Calculated properties

Q: What does HSE06 give for the N-N pair (N_{O}–N_{O}) in B1 magnesium oxide (global-minimum configuration found for each charge state) (remark: the supercell may bias an open shell's anisotropy; not checked against measurements)?
A: The lowest principal value of the elastic dipole (positive if it expands the crystal) (charge -1, Fermi level at the valence band top) is 2.5 eV, the middle principal value of the elastic dipole (positive if it expands the crystal) (charge -1, Fermi level at the valence band top) is 8.5 eV and the highest principal value of the elastic dipole (positive if it expands the crystal) (charge -1, Fermi level at the valence band top) is 11.1 eV.

Q: What does r²SCAN give for the Mg-P pair (Mg_{Si}–P_{C}) in 4H-silicon carbide (global-minimum configuration found for each charge state) (remark: not checked against measurements)?
A: The lowest principal value of the elastic dipole (positive if it expands the crystal) (charge -1, Fermi level at the valence band top) is 21.2 eV, the middle principal value of the elastic dipole (positive if it expands the crystal) (charge -1, Fermi level at the valence band top) is 28.0 eV and the highest principal value of the elastic dipole (positive if it expands the crystal) (charge -1, Fermi level at the valence band top) is 28.0 eV.

Task: estimate the DD-r2SCAN result for the B-Li pair (B_{Ge}–Li_{i}) in diamond-cubic germanium (global-minimum configuration found for each charge state).
Answer: lowest principal value of the elastic dipole (positive if it expands the crystal) (charge 0) -7.5 eV, middle principal value of the elastic dipole (positive if it expands the crystal) (charge 0) -6.0 eV and highest principal value of the elastic dipole (positive if it expands the crystal) (charge 0) -6.0 eV

Q: What does r²SCAN give for Cl on O's site next to a vacancy of O in alpha-quartz GeO2 (P3121) (in the lowest form on its migration path) (remark: the pair may not be bound; a rival form or path lies close; depends on the cell's size; not checked against measurements)?
A: The lowest principal value of the elastic dipole (positive if it expands the crystal) (charge +3, Fermi level at the valence band top) is -9.2 eV, the middle principal value of the elastic dipole (positive if it expands the crystal) (charge +3, Fermi level at the valence band top) is 4.6 eV and the highest principal value of the elastic dipole (positive if it expands the crystal) (charge +3, Fermi level at the valence band top) is 6.0 eV.

Task: estimate the HSE06 result for Sc on Hf's site next to Si on Hf's site in HfO2 (Pca21) (in its lowest form at each charge) (remark: the pair may not be bound; not checked against measurements).
Answer: lowest principal value of the elastic dipole (positive if it expands the crystal) (charge -3, Fermi level at the valence band top) 9.4 eV, middle principal value of the elastic dipole (positive if it expands the crystal) (charge -3, Fermi level at the valence band top) 12.4 eV and highest principal value of the elastic dipole (positive if it expands the crystal) (charge -3, Fermi level at the valence band top) 22.7 eV

Task: estimate the HSE06 result for the Sc-W pair (Sc_{Hf}–W_{Hf}) in ordered Hf0.5Zr0.5O2 (Pc) (ordered alloy, ground-state structure in each charge state) (remark: not checked against measurements).
Answer: lowest principal value of the elastic dipole (positive if it expands the crystal) (charge +1, Fermi level at the valence band top) -9.8 eV, middle principal value of the elastic dipole (positive if it expands the crystal) (charge +1, Fermi level at the valence band top) -6.2 eV and highest principal value of the elastic dipole (positive if it expands the crystal) (charge +1, Fermi level at the valence band top) 0.0 eV

Q: What does r²SCAN give for the C-Li pair (C_{O}–Li_{i}) in alpha-quartz silica (P3_221) (global-minimum configuration found for each charge state) (remark: the supercell may bias an open shell's anisotropy; not checked against measurements)?
A: The lowest principal value of the elastic dipole (positive if it expands the crystal) (charge 0) is -1.2 eV, the middle principal value of the elastic dipole (positive if it expands the crystal) (charge 0) is 4.5 eV and the highest principal value of the elastic dipole (positive if it expands the crystal) (charge 0) is 5.6 eV.

Task: estimate the r²SCAN result for the Fe-N pair (Fe_{Ga}–N_{i}) in wurtzite gallium nitride (global-minimum configuration found for each charge state) (remark: not checked against measurements).
Answer: lowest principal value of the elastic dipole (positive if it expands the crystal) (charge 0) 6.8 eV, middle principal value of the elastic dipole (positive if it expands the crystal) (charge 0) 10.9 eV and highest principal value of the elastic dipole (positive if it expands the crystal) (charge 0) 20.4 eV

Q: What does HSE06 give for the F-vacancy pair (F_{O}–V_{Sc}) in cubic scandium oxide (Ia-3) (global-minimum configuration found for each charge state) (remark: not checked against measurements)?
A: The lowest principal value of the elastic dipole (positive if it expands the crystal) (charge -2, Fermi level at the valence band top) is 5.5 eV, the middle principal value of the elastic dipole (positive if it expands the crystal) (charge -2, Fermi level at the valence band top) is 7.7 eV and the highest principal value of the elastic dipole (positive if it expands the crystal) (charge -2, Fermi level at the valence band top) is 13.9 eV.

Q: What does PBEsol give for Zn on Al's site next to a vacancy of Al in θ-Al2O3 (C2/m) (in the lowest form on its migration path) (remark: the pair may not be bound; a rival form or path lies close; not checked against measurements)?
A: The lowest principal value of the elastic dipole (positive if it expands the crystal) (charge -4, Fermi level at the valence band top) is -5.1 eV, the middle principal value of the elastic dipole (positive if it expands the crystal) (charge -4, Fermi level at the valence band top) is 9.2 eV and the highest principal value of the elastic dipole (positive if it expands the crystal) (charge -4, Fermi level at the valence band top) is 17.6 eV.

Q: What does r²SCAN give for a Zn interstitial defect in cubic yttrium oxide (in the energetically most favorable arrangement on its migration route) (remark: not checked against measurements)?
A: The lowest principal value of the elastic dipole (positive if it expands the crystal) (charge +2, Fermi level at the valence band top) is 7.1 eV, the middle principal value of the elastic dipole (positive if it expands the crystal) (charge +2, Fermi level at the valence band top) is 9.5 eV and the highest principal value of the elastic dipole (positive if it expands the crystal) (charge +2, Fermi level at the valence band top) is 12.8 eV.

Q: What does HSE06 give for a substitutional Na impurity at the Cu site in cuprite cuprous oxide (global-minimum configuration found for each charge state) (remark: not checked against measurements)?
A: The lowest principal value of the elastic dipole (positive if it expands the crystal) (charge 0) is 4.6 eV, the middle principal value of the elastic dipole (positive if it expands the crystal) (charge 0) is 4.6 eV and the highest principal value of the elastic dipole (positive if it expands the crystal) (charge 0) is 7.0 eV.